First-principles data

With r²SCAN, we obtain for perovskite CeO3Sc (remark: the magnetic order is undecided) a largest atom-resolved magnetic moment of 0.94 Bohr magnetons and a saturation magnetization of 0.18 T.